DFT results

1. a-InGaZnO4 (cooling rate 270 K/ps), O atom (bonded to 2 In and 2 Ga; 3.61 Å from the defect) at an O vacancy holding one H (charge +1; as H on metal; the missing O was bonded to 1 In and 2 Zn; nearest metals Zn at 1.8 Å, In at 2.2 Å, Zn at 2.3 Å, In at 2.8 Å and Ga at 3.1 Å): LAK on r2SCAN geometries (remark: such values missed their lab check; a learned potential made the glass; includes a lasting rearrangement of the glass) ¹⁷O NMR quadrupolar coupling parameter C_Q 1.65 MHz
2. amorphous mixed oxide of indium, gallium and zinc in the atomic proportions 5:1:3, O atom (bonded to 3 In and 1 Zn; 3.21 Å from the defect) at an O vacancy holding one H (charge +1; as H on metal; the missing O was bonded to 2 In and 1 Zn; nearest metals In at 2.1 Å, In at 2.1 Å, Zn at 2.2 Å, In at 3.2 Å and Zn at 3.2 Å): HSE06 on r2SCAN geometries (remark: such values missed their lab check; a learned potential made the glass) ¹⁷O NMR quadrupolar coupling parameter C_Q 3.44 MHz
3. amorphous mixed oxide of indium, gallium and zinc in the atomic proportions 1:1:2, O atom (bonded to 1 In and 2 Zn; 3.35 Å from the defect) at interstitial H (charge -1; as a hydroxyl; nearest metals Zn at 2.5 Å, In at 2.6 Å, Zn at 2.6 Å, Zn at 2.9 Å and Zn at 3.0 Å): HSE06 on r2SCAN geometries (remark: such values missed their lab check; a learned potential made the glass; it may ionize in a larger cell; metals trap two of the electrons, and in HSE06 such forms are almost never as stable as charge +1; includes a lasting rearrangement of the glass) ¹⁷O NMR quadrupolar coupling parameter C_Q -3.49 MHz
4. amorphous mixed oxide of indium, gallium and zinc in the atomic proportions 2:1:1, O atom (bonded to 3 In; 3.00 Å from the defect) at an O vacancy (charge +2; the missing O was bonded to 1 In and 2 Ga; nearest metals In at 2.0 Å, Ga at 2.6 Å, Ga at 2.7 Å, Zn at 3.1 Å and Zn at 3.3 Å): HSE06 on r2SCAN geometries (remark: such values missed their lab check; a learned potential made the glass) ¹⁷O NMR quadrupolar coupling parameter C_Q 6.04 MHz
5. amorphous mixed oxide of indium, gallium and zinc in the atomic proportions 4:2:3, O atom (bonded to 1 In, 1 Ga and 2 Zn at 1.85 to 2.28 Å), pristine structure from quench run 5: LAK on r2SCAN geometries (remark: such values missed their lab check; a learned potential made the glass) ¹⁷O NMR quadrupolar coupling parameter C_Q 2.64 MHz
6. a-GaZnO (Ga:Zn = 1:5), O atom (bonded to 1 Ga and 2 Zn at 1.84 to 1.95 Å), pristine structure from quench run 2: HSE06 on r2SCAN geometries (remark: such values missed their lab check; a learned potential made the glass; the sign means little, as η is near 1) ¹⁷O NMR quadrupolar coupling parameter C_Q 4.78 MHz
7. a-InGaO (In:Ga = 1:1), O atom (bonded to 1 In and 3 Ga; 3.21 Å from the defect) at an O vacancy holding one H (charge +1; as H on metal; the missing O was bonded to 1 In and 2 Ga; nearest metals Ga at 1.8 Å, Ga at 2.2 Å, In at 2.5 Å, Ga at 2.8 Å and In at 3.6 Å): LAK on r2SCAN geometries (remark: such values missed their lab check; a learned potential made the glass) ¹⁷O NMR quadrupolar coupling parameter C_Q -2.85 MHz
8. amorphous mixed oxide of indium, gallium and zinc in the atomic proportions 3:1:2, O atom (bonded to 2 In and 1 Zn at 1.93 to 2.09 Å), pristine structure from quench run 2: r2SCAN with semicore states (remark: such values missed their lab check; a learned potential made the glass) ¹⁷O NMR quadrupolar coupling parameter C_Q 5.15 MHz
9. amorphous In-Ga oxide (In:Ga = 1:2), O atom (bonded to 1 In and 2 Ga; 2.88 Å from the defect) at interstitial H (charge -1; as H on metal; nearest metals In at 1.8 Å, Ga at 2.1 Å, Ga at 3.1 Å, Ga at 3.4 Å and Ga at 3.7 Å): LAK on r2SCAN geometries (remark: such values missed their lab check; a learned potential made the glass; usually not the lowest form at this charge) ¹⁷O NMR quadrupolar coupling parameter C_Q 5.14 MHz
10. amorphous In-Ga oxide (In:Ga = 2:1), O atom (bonded to 1 In and 2 Ga; 2.89 Å from the defect) at an O vacancy (charge +2; the missing O was bonded to 1 In and 2 Ga; nearest metals Ga at 2.1 Å, In at 2.4 Å, Ga at 2.6 Å, In at 3.3 Å and In at 3.3 Å): LAK on r2SCAN geometries (remark: such values missed their lab check; a learned potential made the glass; the sign means little, as η is near 1) ¹⁷O NMR quadrupolar coupling parameter C_Q -4.19 MHz
11. amorphous mixed oxide of indium, gallium and zinc in the atomic proportions 1:3:2, O atom (bonded to 1 In and 3 Zn; 3.35 Å from the defect) at an O vacancy (charge 0; the missing O was bonded to 2 Ga and 1 Zn; nearest metals Ga at 1.6 Å, Ga at 1.7 Å, Zn at 1.8 Å, Ga at 3.7 Å and Zn at 3.9 Å): r2SCAN (remark: such values missed their lab check; a learned potential made the glass; the sign means little, as η is near 1) ¹⁷O NMR quadrupolar coupling parameter C_Q -2.58 MHz, EFG asymmetry parameter η 0.98
12. amorphous mixed oxide of indium, gallium and zinc in the atomic proportions 3:2:1, O atom (bonded to 2 In and 2 Zn at 1.95 to 2.26 Å), pristine structure from quench run 1: HSE06 on r2SCAN geometries (remark: such values missed their lab check; a learned potential made the glass; the sign means little, as η is near 1) ¹⁷O NMR quadrupolar coupling parameter C_Q -1.11 MHz
13. amorphous mixed oxide of indium, gallium and zinc in the atomic proportions 10:1:1, O atom (bonded to 2 In and 2 Ga; 2.66 Å from the defect) at interstitial H (charge -1; as a hydroxyl; nearest metals In at 2.6 Å, Ga at 2.6 Å, Ga at 2.8 Å, In at 2.8 Å and In at 3.1 Å): LAK on r2SCAN geometries (remark: such values missed their lab check; a learned potential made the glass; it may ionize in a larger cell; metals trap two of the electrons, and in HSE06 such forms are almost never as stable as charge +1; includes a lasting rearrangement of the glass) ¹⁷O NMR quadrupolar coupling parameter C_Q -1.41 MHz
14. a-InZnO (In:Zn = 1:3), O atom (of a hydroxyl; neighbours In at 2.25 Å (which has 5 O), In at 2.27 Å (6 O), In at 2.34 Å (6 O); H at 0.994 Å; 0.99 Å from the defect) at interstitial H (charge -1; as a hydroxyl; nearest metals Zn at 2.6 Å, In at 2.7 Å, In at 2.8 Å, Zn at 2.9 Å and Zn at 2.9 Å): LAK on r2SCAN geometries (remark: such values missed their lab check; a learned potential made the glass; it may ionize in a larger cell; metals trap two of the electrons, and in HSE06 such forms are almost never as stable as charge +1) ¹⁷O NMR quadrupolar coupling parameter C_Q -5.11 MHz, EFG asymmetry parameter η 0.41
15. amorphous In-Ga-Zn oxide (In:Ga:Zn = 5:1:6), O atom (bonded to 4 In; 3.56 Å from the defect) at an O vacancy (charge +2; the missing O was bonded to 4 In; nearest metals In at 1.7 Å, In at 2.1 Å, In at 2.3 Å, In at 2.5 Å and Zn at 3.2 Å): LAK on r2SCAN geometries (remark: such values missed their lab check; a learned potential made the glass; includes a lasting rearrangement of the glass) ¹⁷O NMR quadrupolar coupling parameter C_Q 3.22 MHz
16. amorphous mixed oxide of indium, gallium and zinc in the atomic proportions 1:3:6, O atom (bonded to 1 Ga and 2 Zn; 3.95 Å from the defect) at an O vacancy (charge +2; the missing O was bonded to 4 Zn; nearest metals Zn at 2.2 Å, Zn at 2.3 Å, Zn at 2.5 Å, Zn at 2.6 Å and Zn at 2.7 Å): LAK on r2SCAN geometries (remark: such values missed their lab check; a learned potential made the glass) ¹⁷O NMR quadrupolar coupling parameter C_Q 4.68 MHz
17. am-Ga2O3, O atom (bonded to 3 Ga; 2.69 Å from the defect) at interstitial H (charge -1; as H on metal; nearest metals Ga at 1.5 Å, Ga at 2.9 Å, Ga at 2.9 Å, Ga at 3.0 Å and Ga at 3.3 Å): HSE06 on r2SCAN geometries (remark: such values missed their lab check; a learned potential made the glass; usually not the lowest form at this charge) ¹⁷O NMR quadrupolar coupling parameter C_Q 6.46 MHz
18. amorphous Ga-Zn oxide (Ga:Zn = 1:2), O atom (bonded to 1 Ga and 3 Zn at 1.88 to 2.06 Å), defect-free, quenched sample 2: LAK on r2SCAN geometries (remark: such values missed their lab check; a learned potential made the glass; the sign means little, as η is near 1) ¹⁷O NMR quadrupolar coupling parameter C_Q -2.36 MHz
19. am-In2O3, O atom (bonded to 3 In; 2.75 Å from the defect) at interstitial H (charge -1; as H on metal; nearest metals In at 1.7 Å, In at 2.0 Å, In at 3.0 Å, In at 3.1 Å and In at 3.1 Å): HSE06 on r2SCAN geometries (remark: such values missed their lab check; a learned potential made the glass; usually not the lowest form at this charge; includes a lasting rearrangement of the glass) ¹⁷O NMR quadrupolar coupling parameter C_Q 5.37 MHz
20. a-InGaO (In:Ga = 1:5), O atom (bonded to 1 In and 2 Ga; 3.11 Å from the defect) at an O vacancy holding one H (charge +1; as H on metal; the missing O was bonded to 1 In and 2 Ga; nearest metals Ga at 1.8 Å, In at 2.2 Å, Ga at 2.3 Å, Ga at 3.4 Å and Ga at 3.7 Å): r2SCAN (remark: such values missed their lab check; a learned potential made the glass) ¹⁷O NMR quadrupolar coupling parameter C_Q 4.69 MHz, EFG asymmetry parameter η 0.79
21. amorphous mixed oxide of indium, gallium and zinc in the atomic proportions 2:2:1, O atom (bonded to 1 In and 2 Ga; 3.12 Å from the defect) at interstitial H (charge +1; as a hydroxyl; nearest metals Ga at 2.3 Å, Ga at 2.5 Å, Ga at 2.6 Å, In at 2.7 Å and In at 3.5 Å): HSE06 on r2SCAN geometries (remark: such values missed their lab check; a learned potential made the glass; includes a lasting rearrangement of the glass) ¹⁷O NMR quadrupolar coupling parameter C_Q 5.21 MHz
22. amorphous mixed oxide of indium, gallium and zinc in the atomic proportions 2:1:2, O atom (bonded to 2 In and 2 Zn; 3.56 Å from the defect) at interstitial H (charge -1; as a hydroxyl; nearest metals In at 2.6 Å, In at 2.6 Å, Zn at 2.7 Å, Zn at 2.8 Å and Zn at 3.0 Å): LAK on r2SCAN geometries (remark: such values missed their lab check; a learned potential made the glass; it may ionize in a larger cell; metals trap two of the electrons, and in HSE06 such forms are almost never as stable as charge +1; includes a lasting rearrangement of the glass) ¹⁷O NMR quadrupolar coupling parameter C_Q -3.34 MHz
23. amorphous In-Zn oxide (In:Zn = 5:1), O atom (bonded to 1 In and 2 Zn; 3.39 Å from the defect) at an O vacancy (charge +2; the missing O was bonded to 1 In and 2 Zn; nearest metals In at 2.4 Å, Zn at 2.4 Å, Zn at 2.7 Å, In at 3.6 Å and In at 3.7 Å): r2SCAN (remark: such values missed their lab check; a learned potential made the glass) ¹⁷O NMR quadrupolar coupling parameter C_Q 3.05 MHz, EFG asymmetry parameter η 0.14